Calculated properties

formula	symmetry	method	remark	energy of formation [eV per atom]
Mo$_{6}$SnSi	P4/mmm	GGA-PBEsol	-	0.07
TiAsTe4	P2/m	r²SCAN	doubtful: it includes the strain energy of another functional's geometry	-0.35